Simulation summary

Task: estimate the DFT (PBEsol) result for MgZrAuAg (F-43m, no. 216).
Answer: elastic Debye temperature 255.8 K

Task: estimate the DFT (PBEsol) result for In3GaAlSb5 (Cm, no. 8).
Answer: elastic Debye temperature 218.5 K

Q: What does DFT (PBEsol) give for Mg5SSeTe3 (R3m, no. 160)?
A: The elastic Debye temperature is 210.1 K.

Q: What does DFT (PBEsol) give for CoCuAl2 (Fm-3m, no. 225)?
A: The elastic Debye temperature is 493.1 K.

Q: What does DFT (PBEsol) give for BaYSe2F (P4/mmm, no. 123)?
A: The elastic Debye temperature is 283.9 K.

Task: estimate the hybrid DFT (HSE06) result for MgPt2Si2 (C2/m).
Answer: elastic Debye temperature 339.4 K

Task: estimate the DFT (PBEsol) result for IrRh2Al4 (Cmmm).
Answer: elastic Debye temperature 440.1 K

Q: What does DFT (PBEsol) give for Ba4SSe3 (P4/mmm, no. 123)?
A: The elastic Debye temperature is 221.9 K.